Calculated properties

formula; space group; functional; energy of mixing from Sr3TiAl2O9 and Ba3TiAl2O9 in the P-3m1 structure [meV/atom]
Al2TiSrBa2O9; P-3m1, no. 164; PBEsol; 5.079